First-principles data

γ-gallium selenide, substitutional Br on the Se site (site 1 of 2), +2% biaxial strain in the (0001) plane, 1/14 doping | PBE+D3(BJ) | length of lattice vector a: 3.855 Å | c-axis length: 23.47 Å | ⟨d$_{NN}$⟩ (dopant site, 3-fold coordination): 2.695 Å | relative variation of the volume per atom: 0.147 %
In$_{3}$GaSe$_{3}$S, nanosheet | DFT (r2SCAN) | length of lattice vector a: 3.912 Å | b-axis length: 6.807 Å | distance between the outermost atomic planes: 5.348 Å
CdAl$_{2}$HfO$_{6}$(11-20) slab (P-3m1), 3.4 Å thick | HSE06@PBE | IP: 7.76 eV
ordered Si$_{0.5}$Ge$_{0.5}$ (P3m1), substitutional As on the Ge site, 1 of 18 replaced | DFT (PBEsol) (remark: doubtful) | ΔE$_{sub}$: 0.37 eV